## VTa₂Se₂S₄ (space group Cm)
r2SCAN+rVV10 results
calculated VBM–CBM gap: 0.5 eV

## CdZn2Te3 (space group Imm2)
DD-RSH-CAM with spin-orbit coupling results
calculated VBM–CBM gap: 2.1 eV

## CaAl2As2O7 (space group R32)
DD-r2SCANH with spin-orbit coupling results
calculated VBM–CBM gap: 7.1 eV

## Ga₁₆Ru₇Sc₆ (space group Fm3̄m)
r2SCAN+rVV10 results
calculated VBM–CBM gap: 0.0 eV